Computed values

1. bare Ru(0001) surface, reaction SiH2(NEt2)2 → SiH(NEt2)2* + H* (SiH2(NEt2)2 = bis(diethylamino)silane) at a full inhibitor layer of aniline (bound by aniline → C6H6N* + ½ H2; 1.9 per nm²), 10 Pa gas pressure, 1.57 nm² cell: transition-state theory on r²SCAN+rVV10 (remark: not checked against measurements; with estimated vibrations) kB T² d ln k/dT for the reaction from the adsorbed state at 250 °C 0.06 eV, log10 of the forward prefactor in s⁻¹ at 250 °C, with the adsorbed state as the initial state 13.1, log10 of the forward rate constant from the adsorbed state (s⁻¹) at 250 °C 12.4, log10 kr (reverse reaction, kr in s⁻¹) at 250 °C 12.1, log10 of the probability of reaction per gas-surface collision at 250 °C 0.0
2. non-crystalline In–Ga–Zn oxide with [In]:[Ga]:[Zn] = 2:1:2, Ga atom (neighbours O at 1.81, 1.83 and 1.86 Å; H at 1.66 Å; nearest metal Zn at 3.02 Å; 1.63 Å from the defect) at an O vacancy holding one H (charge +1; as H on metal; the missing O was bonded to 1 In, 1 Ga and 1 Zn; nearest metals Ga at 1.6 Å, Zn at 2.0 Å, In at 2.4 Å, Zn at 3.5 Å and Zn at 3.7 Å): r²SCAN (remark: not checked against measurements; a learned potential made the glass; without the cell's charged background, about 0.2 eV higher per unit of positive charge; with the core hole its sign may differ) initial-state Ga 1s core-level binding energy shift relative to the Ga average in the defect-free film 0.60 eV, initial-state gallium 1s core-electron binding energy minus that of the same atom without the defect 0.69 eV